Simulation summary

Within MACE-MPA-0+D3(BJ) (machine-learned potential), ordered Hf0.5Zr0.5Si0.5Ge0.5O4 in #119 is found to have a volume per atom of 11.5 Å^3/atom.